DFT results

r2SCAN with HSE06 band edges run on RbDyO2 in R-3m, Rb(Dy) center, growth conditions giving the lowest defect formation energy (remark: further charges may be stable) finished: formation energy (charge -1, Fermi level at VBM) = 3.91 eV, formation energy (charge -2, Fermi level at VBM) = 5.58 eV
r2SCAN with HSE06 band edges run on SrBe3O4 in P-62c, N(O) center, on the 6g position, fractional coordinates 0.33, 0, 0 finished: emission linewidth at 300 K for electron capture by the 0 charge state = 0.80 eV